DFT results

1. baddeleyite (ZrO₂), v_O, charge +1, spin 1/2, on the O site with 3 Zr at a mean 2.09 Å, about C1 symmetry, nucleus: Zr with 6 O at 2.04 to 2.26 Å, 3.47 Å from the atom with the most spin: PBEsol on HSE06 geometries (remark: hardly checked against measurements for such a metal; much of the isotropic part may be the PAW potential's error; the isotropic part is numerically unsure by about 3 MHz; the orbital term is left out, and may be large; the isotropic part lacks core polarization) isotropic ⁹¹Zr hyperfine coupling a -29.5 MHz
2. HfZrO₄ (#7), Al_Zr-v_O, polar orthorhombic phase, Hf and Zr in alternate (001) planes, charge +2, spin 1/2, on the O site with 2 Hf and 2 Zr at a mean 2.19 Å, about C1 symmetry, nucleus: Zr with 7 O at 2.04 to 2.51 Å, 2.51 Å from the atom with the most spin: DD-PBE0 on HSE06 geometries (remark: the isotropic part is numerically unsure by about 3 MHz; the isotropic part lacks core polarization) isotropic ⁹¹Zr hyperfine coupling a 4.31 MHz